Formula & Space group & Case & Functional & Remark & Result \\
\hline
MnFeGa2 & P4/mmm & - & r²SCAN & - & density of states within about 0.4 eV of the Fermi energy 0.469 states/eV per atom; spin polarization near E_F -9.98 %; maximum atom-resolved spin moment 3.388 μB \\
C15 ThOs2 & - & v_Os^{×}, 24-atom cell, Os-rich & HSE & doubtful: it includes the strain energy of another functional's geometry & formation energy E_f 2.06 eV \\
TiRu2Ni3Al4 & - & (110)-cut slab, about 8 Å thick & HSE & - & density of states within about 0.2 eV of the Fermi energy 0.315 states/eV per atom \\
TaV3Te8 & R-3m & 2D form, 2 layers & r²SCAN+D3(BJ) & - & mean nearest-neighbour distance 2.710 Å; vertical distance between the top and bottom atoms 10.64 Å; average interlayer spacing 6.907 Å \\